Compound, Case, Functional, Remark, Area-normalised count of contacts from film zinc to electrode iridium [per nm²], "Minimum d(Zn–Ir) across the interface (film Zn, electrode Ir) [Å]", Average contact length d_avg from zinc in the film to iridium in the electrode [Å]
a shorted capacitor of wurtzite ZnO (0001) between Ir(111) electrodes, "8 cation planes thick, fcc Ir strained to fit the film, abrupt single-domain model, at the interface that the polarization points toward", r²SCAN+rVV10, not checked against measurements, 25.9, 2.57, 2.75